First-principles data

At the PBEsol level, GaSnTe2 [P4/mmm] (remark: without LO-TO splitting) shows a highest Γ-point phonon frequency of 103 cm-1.
According to r2SCAN, Ga3AlPAs3 [Cm] (ε_biax = +1.6% in the (010) plane) has a hole eff. mass (directional harmonic avg.) of 0.177 m_0, an energy relative to the unstrained structure of 5.703 meV atom⁻¹ and an average in-plane stress (σxx + σyy)/2 (tensile > 0) of 2.603 GPa.
At the r2SCAN level, B2NP [C2/m] (at 1 GPa) shows a calculated bandgap energy of 0.35 eV.
At the r2SCAN level, HfVSe4 [Pc] (ε_biax = +1.5% in the (001) plane) shows a net spin moment of 0.17 μB per atom.
According to PBE0, alpha-Bi2SeO5 [Aem2] (ε_biax = +1.6% in the (001) plane) (remark: doubtful: the step to a band edge, which was taken from another method's bands, may not hold here) has a calculated lowest direct band-gap energy E_dir of 4.851 eV.
In experiments on YTaO4 (phase not stated), the optical gap is 5.1 eV (undoped, absorption and luminescence spectra). According to PBEsol, YTaO4 [P2_1/c] (in the unit cell of LaTaO4) has a calculated bandgap energy of 3.62 eV.
According to PET-MAD-S 1.6 (machine-learned potential), TaSi4C5 [Imm2] has a frequency of the lowest Γ-point optical mode (negative values denote imaginary frequencies) of 139.3 cm-1.
At the HSE06@PBE level, ordered Hg0.5Zn0.5S [P3m1] (ε_biax = -1% in the (10-10) plane) shows a calculated lowest direct band-gap energy E_dir of 1.475 eV.
According to PET-OMat-S+D3(BJ) (machine-learned potential), MoSSe [P3m1] (ε_biax = -0.5% in the (0001) plane) has an energy relative to the unstrained structure of 0.685 meV atom⁻¹ and an average in-plane stress (σxx + σyy)/2 (tensile > 0) of -1.195 GPa.
Experiment gives TiN (Fm-3m) a C44 of 170 GPa (cubic), a Poisson's ratio of 0.19 (cubic), a longitudinal speed of sound of 9.4 km/s (Brillouin scattering), a transverse speed of sound of 5.72 km/s (Brillouin scattering) and a Debye temperature of 650 K. According to PBE, rock-salt TiN [Fm-3m] has an elastic stiffness constant C44 of 163.4 GPa, a ν_VRH of 0.227, a polycrystalline longitudinal sound velocity of 9.946 km s⁻¹, a speed of sound (shear waves, polycrystal) of 5.913 km s⁻¹ and a θD^el of 916.9 K.
According to RPBE, L12 MnZn3 [Pm-3m] (spins alternating (001) planes) has a net spin moment of 0.00 μB per atom.
At the PBEsol level, LiInTe2 [P3m1] (ε_biax = +2.25% in the (0001) plane, all other strains zero) shows an avg. NN distance rNN of 2.753 Å, a shortest Te nearest-neighbour distance of 2.690 Å and a longest Te bond length in the first coordination shell of 2.942 Å.
According to PBEsol, LiFeS2 [C2/m] (ε_biax = +3% in the (001) plane) has a longest S bond length in the first coordination shell of 2.573 Å and an out-of-plane strain ε⊥ for the (001) orientation of -2.253 %.
At the PBEsol level, TiZrGeSi3 [C222] shows an a of 4.963 Å, a unit-cell parameter b of 8.795 Å, a c-axis length of 8.497 Å, a D_calc of 5.301 g/cm^3 and an avg. NN distance rNN of 2.610 Å.
Measurements on TiTe2 (P-3m1) find a density of 6.26 g/cm³ (CdI2 type, X-ray diffraction) and a = 3.76, c = 6.52 Å (CdI2 type). According to PBE+D3(BJ), 1T-TiTe2 [P-3m1] has a D_calc of 6.669 g/cm^3, an avg. NN distance rNN of 2.748 Å, an a of 3.696 Å, a c-axis length of 6.377 Å and a mean Te-site bond distance (CN = 3) of 2.748 Å.
At the MACE-MPA-0 (machine-learned potential) level, AgCu2Al [R3m] shows a frequency of the lowest Γ-point optical mode (negative values denote imaginary frequencies) of 62.95 cm-1.
At the SCAN level, BaFe2TiO6 [R3] (remark: doubtful: it includes the strain energy of another functional's geometry) shows a formation energy per atom of -2.46 eV atom⁻¹.
According to MACE-MPA-0 (machine-learned potential), Ga3Al2N2As3 [R3m] (remark: without LO-TO splitting) has a highest Γ-point phonon frequency of 598 cm-1.
At the PBEsol level, Ca2TiSnO6 [P4mm] (remark: doubtful: the cell is unstable against strain in DFT) shows an elastic stiffness constant C11 of 270.4 GPa, an elastic stiffness constant C12 of 89.53 GPa, an elastic stiffness constant C13 of 104.9 GPa, an elastic stiffness constant C33 of 112.0 GPa and an elastic stiffness constant C44 of -24.84 GPa.
At the PBE level, Fe6PtPd5 [P4/mmm] (uniaxial ε_[100] = -2.4%, ε⊥ = 0) shows a net spin moment of 1.61 μB per atom.
According to PBE, Ge3Si3N8 [Cc] has a shortest Ge nearest-neighbour distance of 1.815 Å and a longest Ge bond length in the first coordination shell of 1.883 Å.
According to B3LYP, MgCd3Zn4O8 [Pm] (uniaxial ε_[001] = +2.25%, ε⊥ = 0) has a calculated lowest direct band-gap energy E_dir of 2.157 eV.
At the PBE+D4 level, ordered Ga0.5Al0.5 [R-3m] (ε_biax = -1% in the (0001) plane) shows a density of states within about 0.2 eV of the Fermi energy of 0.391 states/eV per atom and an average band velocity magnitude at EF of 14.17 10⁵ m/s.
According to PET-MAD-S 1.6 (machine-learned potential), AlSc3O6 [R3] (+1.5% uniaxial strain along [0001]) has a volume of 10.9 Å^3/atom.